Simulation summary

When F on O's site in amorphous In-Ga-Zn oxide (In:Ga:Zn = 4:1:1) (at an O site originally bonded to In at 2.07 Å, In at 2.10 Å, In at 2.23 Å) is calculated with DD-PBE0 (remark: a learned potential made the glass; not checked against measurements; one site in one model), the reaction energy Er for occupying the vacant O site from ½F2 (charge state going from 0 to +1, electron chemical potential at the CBM, negative if downhill) is -4.47 eV and the reaction energy Er for occupying the vacant O site from ½F2 (charge state going from +2 to +1, electron chemical potential at the CBM, negative if downhill) is -4.59 eV. We ran r2SCAN on Cl_i migration in wurtzite BeO [P6_3mc] (path: the lowest for long-range travel, charge -1) (remark: not checked against measurements) and found that its activation barrier for hopping is 2.06 eV. We ran r2SCAN on r2SCAN+rVV10 geometries on a surface Si atom (bonded to 2 Si and 3 Ti, and to N of the adsorbate; 0.1 Å above the adsorbate-free surface's top heavy atom) beside intact adsorbed NH2 on bare TiSi2 (001) substrate (C54 phase) (at a coverage of 0.64/nm²) (remark: the thin slab distorts; the surface is metastable, as it has a lower form) and found that its ground-state q_Bader(Si) is 0.15 e and its Si Bader charge (core-hole state, incl. hole charge) is -0.37 e. When ruthenium at the nickel position (RuNi) in NiSi [Pnma] (chemical potentials bounded by the elemental phases or spontaneous vacancy formation, competing compounds not considered) is calculated with r2SCAN (remark: not checked against measurements), the E_sol(Ru), Ni-rich, μ_Ru = E_bulk(Ru) is -0.18 eV and the E_sol(Ru), Si-rich, μ_Ru = E_bulk(Ru) is -1.13 eV. We ran r2SCAN+rVV10 on a Si atom (bonded to 3 Ru of the surface) of reacted SiH2I2 (split into Si (on Ru), 2 × H (on Ru) and 2 × I (on Ru)) on bare Ru(0001) (coverage 0.99 per nm²) (remark: other products may be lower) and found that its closest Si–Ru contact distance to the surface is 2.31 Å, its longest Si–Ru bond length to the surface is 2.45 Å and its Δz above the uppermost heavy atom of the adsorbate-free surface is 1.8 Å. We ran rev-vdW-DF2 on CHC adlayer/β-Mo2N(001) (Mo/N-terminated) (surface cell area 1.08 nm²) (remark: not checked against measurements) and found that its average formation energy per adsorbate at a coverage of 0.9 nm⁻², relative to gas-phase CH4 and H2 is 2.06 eV, its average formation energy per adsorbate at a coverage of 1.9 nm⁻², relative to gas-phase CH4 and H2 is 2.13 eV, its average formation energy per adsorbate at a coverage of 3.7 nm⁻², relative to gas-phase CH4 and H2 is 2.10 eV, its average formation energy per adsorbate at a coverage of 5.6 nm⁻², relative to gas-phase CH4 and H2 is 2.16 eV, its average formation energy per adsorbate at a coverage of 6.5 nm⁻², relative to gas-phase CH4 and H2 is 2.46 eV and its average formation energy per adsorbate at a coverage of 7.4 nm⁻², relative to gas-phase CH4 and H2 is 2.70 eV. When vanadium at the hafnium position in m-HfO2 is calculated with HSE06 (remark: this method missed its lab check on levels), the 0–0 transition energy for electron capture starting from charge state 0 is 3.25 eV, the E_rel (e⁻ capture at q = 0) is 1.13 eV, the average phonon energy for electron capture in charge state 0 is 80 meV, the Huang–Rhys factor (lower bound) for electron capture in the 0 charge state is 14.3, the classical nonradiative multiphonon (NMP) barrier for electron capture in charge state 0 is 0.98 eV and the luminescence band maximum for radiative capture of an electron by the defect with charge 0 is 2.11 eV. When iron at an interstitial site (Fe_i) in 4H-SiC (4H structure, charge state -2, defect density 1e20 cm^-3, orientationally averaged, electron-phonon scattering not included) is calculated with PBEsol (partly with r2SCAN force constants) + T-matrix and Boltzmann transport (remark: the same calculation in r2SCAN missed its lab check on dopants that give free carriers; the defect's scattering is probably a little low; from a small supercell, whose images affect the defect strongly), the κL at 200 K is 306 W m-1 K-1, the κL at 400 K is 136 W m-1 K-1 and the κL at 600 K is 93.3 W m-1 K-1. When P diffusion into the Ir(111) surface (1.7 P atoms/nm², from its most stable site on the surface to that 2.15 to 4.3 Å deep) is calculated with rev-vdW-DF2 (remark: not checked against measurements; the saddle leads to a state with a displaced host atom), the overall energy barrier without zero-point correction is 5.62 eV, the zero-point energy correction to the barrier is 0 eV and the ν0(300 °C) is 3.8e+12 s⁻¹. When a surface Si atom (bonded to 3 Si, and to Cl of the adsorbate; 0.6 Å below the adsorbate-free surface's top heavy atom) beside intact adsorbed SiMe2Cl2 on bare Si(100) in the p(2×2) buckled-dimer reconstruction (at a coverage of 0.85/nm²) is calculated with r2SCAN ΔSCF on r2SCAN+rVV10 geometries (remark: its lab check passed, but had no case like this; at best metastable, as a reacted form is lower), the Si 2p3/2 binding energy (referenced to the vacuum level of the adsorbate-free surface, calibrated to one measured line) is 105.03 eV, the Si 2p3/2 CLS relative to the substrate component is 0.78 eV, the initial-state contribution to the substrate-referenced silicon 2p3/2 binding-energy shift is 0.83 eV and the final-state (screening) contribution to the Si 2p3/2 binding energy shift from the substrate line is -0.05 eV. We ran PW6B95-D3(BJ)//ωB97X-D3(BJ) on the gas-phase oxidative addition Ru(cod)(CO)2 + NH3 → RuH(NH2)(cod)(CO)2 (cod: 1,5-cyclooctadiene) (remark: the same calculation in ωB97M-V missed its lab check on transition metals' reaction enthalpies) and found that its H(products) − H(reactants) at 298 K is 13.8 kJ mol⁻¹. When an isolated slab with 8 metal-atom layers built from bulk ferroelectric Pca21 Hf0.5Zr0.5O2 in the (101) orientation (P along c, Hf and Zr ordered on alternate planes, 1 NH substituted for as many O per 37 Å² on each face) is calculated with HSE06 on r2SCAN+rVV10 geometries (remark: not checked against measurements; sensitive to the arrangement of H; the k-mesh can miss a band edge), the ionization potential (IP) on the positive-polarization side is 5.22 eV, the ionization potential of the negatively polarized surface is 6.91 eV, the electron affinity of the positive polar surface is 1.36 eV, the EA (negative polar face) is 3.05 eV and the computed electronic band gap (counting any surface states) is 3.9 eV. When an O atom (bonded to 3 In; to 3 In and 1 Zn without the defect; 3.64 Å from the defect) at an O vacancy (charge +2; the missing O was bonded to 2 In and 1 Zn; nearest metals In at 2.0 Å, In at 2.1 Å, Zn at 2.8 Å, Zn at 3.5 Å and Ga at 3.6 Å) in amorphous InGaZnO4 is calculated with HSE06 on r2SCAN geometries (remark: such values missed their lab check; a learned potential made the glass; includes a lasting rearrangement of the glass), the ¹⁷O QCC (C_Q) is 2.47 MHz. We ran rev-vdW-DF2 on the reaction CHCHCHCHCH* → CHCHCCHCH* + H* on Si-terminated PtSi(011) (axes b < a < c) (remark: this method missed its lab check) and found that its transition-state energy relative to the adsorbed reactant is 0.84 eV. We ran HISS on O-vacancy defect near the interface of an amorphous Al2O3 film on amorphous In3GaZn2O8 (at a depth of 5.4 Å in amorphous In3GaZn2O8 from interface 1, with 3 In and 1 Zn nearest neighbors, EF = E_VBM of a-In3GaZn2O8, relative to molecular O2) (remark: one site in one model; not converged with the cell's size; not checked against measurements) and found that its formation energy, charge state 0 is 3.85 eV. We ran a collision-limit estimate on ωB97M(2)//PBE0-D3(BJ) on the gas-phase reaction ReCp(C2H4)(CO)2 → ReCp(CO)2 + C2H4 (remark: not checked against measurements) and found that its maximum possible log10 k∞ at 200 °C, k∞ in s⁻¹ is -6.7, its maximum possible log10 k∞ at 300 °C, k∞ in s⁻¹ is -2.3 and its maximum possible log10 k∞ at 400 °C, k∞ in s⁻¹ is 0.7. We ran HSE06 on silver at the titanium position (AgTi) in rutile TiO2 and found that its most positive stable charge is 1 e and its lower end of the stable charge-state range is -3 e. When (2,4-dimethylpentadienyl)(ethylcyclopentadienyl)ruthenium adsorbed on a full inhibitor layer of (dimethylamino)trimethylsilane (bound by SiMe3(NMe2) + H* → SiC3H9* + C2H7N; 2.8 per nm²) on amorphous SiO2 with 4.1 OH per nm² (1.45 nm² cell) is calculated with ωB97M-V//r2SCAN+rVV10 (remark: not checked against measurements; one patch of a glass that a learned potential made; the slab has a lower form), the molecular adsorption energy, E(surface + molecule) − E(surface) − E(molecule) is -0.74 eV. When Ge–H bond cleavage by F⁻ in the germanium cluster model Ge(GeH3)(OH)2–H in aqueous solution (3 additional explicit H₂O, etchant at 1 mol L⁻¹, associative reaction path) is calculated with PBE0-D3(BJ)/SMD//B3LYP-D4 (remark: this method missed its lab check; the change with temperature is unreliable; ωB97M-V's barriers for Ge and SiGe are far above those from measured etch rates), the decadic logarithm of the Eyring–Polanyi rate per bond in s⁻¹ at 80 °C with etchant at 1 mol dm⁻³ is -9.1. When the reaction of the OH⁻ anion with In(OH)2(H2O)–NH2 (model compound for InN) that cleaves the In–N linkage in water (with 3 extra water molecules treated explicitly, 1 mol L⁻¹ etchant, via hydrolysis) is calculated with PBE0-D3(BJ)/SMD//B3LYP-D4 (remark: this method missed its lab check; the change with temperature is unreliable; the metal has fewer neighbors than in many solids, so may react far more easily than its film; the metal may hold too few waters; ωB97M-V's barriers on metals are below measured ones), the decadic logarithm of the Eyring–Polanyi rate per bond in s⁻¹ at 80 °C with etchant at 1 mol dm⁻³ is 9.3. When lone gold atom on a free-standing one-layer 1T-HfS2 membrane with two S vacancies, one in each face and as near each other as possible is calculated with rev-vdW-DF2 on r2SCAN+rVV10 geometries (remark: not checked against measurements; leaving the opening costs more), the out-of-plane migration barrier through the layer from the landing site is 1.42 eV. We ran PBE0-D3(BJ)//ωB97X-D3(BJ) on the gas-phase electron-impact dissociative ionization C2F5CH2OH + e⁻ → CF3CFCH2OH⁺ (rearranged) + F + 2e⁻ (parent molecule: 2,2,3,3,3-pentafluoro-1-propanol) and found that its thermochemical threshold at 0 K is 13.20 eV. We ran ωB97M-V/C-PCM//B3LYP-D4 on the aqueous cleavage of the Sc-O bond of Sc(OH)2(H2O)-OSc(OH)2(H2O) (a cluster model of Sc2O3) by HF (3 further explicit waters, etchant at 1 mol/L, a path on which the metal first binds the new group) (remark: this method missed its lab check; includes the metal's uptake of water; the metal may hold too few waters; forms with a further bridge, which can be much lower, were left out) and found that its Gibbs energy change ΔG for forming the prereaction complex from the separated reactants at 25 °C is -85.5 kJ mol⁻¹, its Gibbs free energy of the first transition state (Sc-F bond formation) relative to the separated reactants at 25 °C is -52.7 kJ mol⁻¹, its ΔG of the first intermediate (bond unbroken, new non-aqua ligand on the metal) vs. separated reactants at 25 °C is -146.3 kJ mol⁻¹, its ΔG‡ of TS2 (2 H transfers) measured from the separated reactants at 25 °C is -91.0 kJ mol⁻¹, its free energy of intermediate 2, with the bond unbroken and a new non-aqua ligand on the metal centre, relative to the isolated reactants at 25 °C is -93.8 kJ mol⁻¹ and its Gibbs free energy of TS3 (Sc-O bond cleavage) relative to the separated reactants at 25 °C is -81.3 kJ mol⁻¹. We ran r2SCAN molecular dynamics on the N knock-on in Si3N4 (beta-Si3N4, struck atom on a threefold rotation axis, 3 bonds to Si, simulation box of 182 atoms at 0 K, momentum transferred at approx. 3° to [11-20], 22° from the vector to a bonded atom, N atom 4.8 Å ahead and 0.2 Å off the recoil line) (remark: not checked against measurements; from the kinematics of one head-on collision with a free atom) and found that its threshold Xe ion energy for any lasting displacement damage is 89.3 eV and its minimum electron kinetic energy to reach the recoil threshold for any residual lattice damage is 170 keV. When boron at the oxygen position (BO) in zircon-type HfSiO4 is calculated with G₀W₀@r2SCAN + r2SCAN relaxation energies (remark: an unsure finite-size correction; the host's gap may be too narrow; not converged with the cell's size; not checked against measurements), the (5+/3+) CTL above the VBM is 2.93 eV. When a Ga atom (bonded to 4 O; 2.91 Å from the defect) at interstitial H (charge -1; as a hydroxyl; nearest metals Ga at 2.4 Å, Ga at 2.4 Å, Zn at 2.9 Å, Ga at 2.9 Å and Ga at 3.3 Å) in amorphous Ga-Zn oxide (Ga:Zn = 5:1) is calculated with r2SCAN (remark: not checked against measurements; a learned potential made the glass; metals trap two of the electrons, and in HSE06 such forms are almost never as stable as charge +1; without the cell's charged background, about 0.2 eV higher per unit of positive charge; with the core hole its sign may differ), the initial-state Ga 1s core-level shift (CLS) from the mean Ga binding energy in the defect-free film is 0.10 eV and the initial-state Ga 1s core-level binding energy shift relative to the same atom in the defect-free structure is 0.13 eV. When CoCl2* + SiI3* -> CoCl* + SiClI3* on Co/Si-terminated CoSi (100) is calculated with rev-vdW-DF2 (remark: this method puts whole depositions too far uphill; an adsorbate has partly split), the reaction energy for separately adsorbed reactants and products is 0.65 eV. When the Mo-terminated A15 Mo3Si(001) / 7 Cl atoms per nm² / Mo2Si-terminated A15 Mo3Si(001) junction (bottom-to-top order, close-packed directions parallel) is calculated with LAK + Landauer transport (remark: the same calculation in r2SCAN missed its lab check on sharp joins of pure metals; an idealized interface; may not be converged; a lower structure may exist), the resistance-area product is 2.40 fΩ m², the R̄ is 66.3 % and the Landauer conductance divided by cross-sectional area is 0.2759 ×10¹⁵ S/m². We ran r2SCAN on molybdenum at an interstitial site (Mo_i) in cubic diamond (C) (remark: the spin is unsure; a lower state may be missing) and found that its unpaired-spin count for q = +1 is 1, its unpaired-spin count for q = 0 is 0.0, its unpaired-spin count for q = -1 is 1, its Mo local moment for q = +1 (PAW sphere) is 0.43 μB and its Mo local moment for q = -1 (PAW sphere) is 0.43 μB. We ran r2SCAN-D4//ωB97X-D3(BJ) on the dissociation of an isolated FeBr(CO)3 molecule into Fe(CO)3 and Br⁻ upon capture of a free electron (remark: not checked against measurements; a ground state's spin is unsure) and found that its thermochemical threshold at 0 K is -0.34 eV. We ran a collision-limit estimate on ωB97M(2)//PBE0-D3(BJ) on the gas-phase reaction LaCp3(C2H4) → LaCp3 + C2H4 (remark: not checked against measurements) and found that its maximum possible log10 k∞ at 200 °C, k∞ in s⁻¹ is 12.7. We ran RPBE on r2SCAN geometries on vacancy-assisted ruthenium migration in HfN [Fm-3m] (N-site substitutional–vacancy pair, vacancy also on the N site) (remark: not checked against measurements; activation energies built on it missed their lab check) and found that its migration energy for three-dimensional diffusion is 2.81 eV and its highest saddle-point energy for solute jumps, relative to the most stable solute–vacancy pair is 1.87 eV.